Cd₂GeP₄Sn (I-4), antimony on the germanium site (Sb_Ge), Δμ at the growth limit of lowest defect ΔHf by r²SCAN with HSE06 band edges => E_form at the VBM (q = +1) 0.22 eV, E_form at the VBM (q = 0) 1.59 eV, E_form at the VBM (q = -1) 3.24 eV
sarabauite (CaO₁₀S₆Sb₁₀), oxygen on the sulfur site (O_S), 8f (0.17, 0.07, 0.31), growth conditions giving the lowest defect formation energy by r²SCAN with HSE06 band edges (remark: further charges may be stable; The perfect crystal gains by a distortion that a defect or a carrier set off in another calculation, so it is probably unstable at 0 K, and these numbers are for the undistorted form) => E_form at the VBM (q = +1) -0.17 eV, E_form at the VBM (q = 0) 0.12 eV
ordered Ga₀.₂₅Al₀.₇₅P (P-43m), vanadium on the gallium site, Δμ at the growth limit of lowest defect ΔHf by r²SCAN with HSE06 band edges => E_form at the VBM (q = +2) 1.33 eV, E_form at the VBM (q = +1) 1.24 eV, E_form at the VBM (q = 0) 1.58 eV, E_form at the VBM (q = -1) 3.63 eV, E_form at the VBM (q = -2) 6.61 eV
melilite-type Ba₂Ge₂O₇Zn, germanium on the zinc site (Ge_Zn), Δμ at the growth limit of lowest defect ΔHf by r²SCAN with HSE06 band edges (remark: further charges may be stable) => E_form at the VBM (q = +2) -5.65 eV, E_form at the VBM (q = +1) -1.73 eV, E_form at the VBM (q = 0) 1.20 eV